Calculated properties

We ran HISS on extra C atom at an interstitial site near the amorphous Al2O3/amorphous InGaZn4O7 interface (on the amorphous InGaZn4O7 side of interface 1 at 1.8 Å, 3 O neighbours in the +4 state and 1 O + 2 Zn in the 0 state) (remark: one site in one model; shallow levels aren't counted; its depth differs with its charge) and found that its stable charge with the Fermi level at the VBM of amorphous InGaZn4O7 is 4 e and its stable charge with the Fermi level at the CBM of amorphous InGaZn4O7 is 2 e. When V_O + N near the interface of a-HfO2 on a-InGaZn4O7 (2.7 Å into the a-InGaZn4O7 from interface 1) is calculated with r2SCAN (remark: one site in one model; shallow levels aren't counted; the passivant doesn't stay bonded at the defect; the defect moves or rebonds away from this site; includes a wider rearrangement of the stack; a more oxidized form may be more stable; its depth differs with its charge), the stable charge with the Fermi level at the VBM of amorphous InGaZn4O7 is 5 e.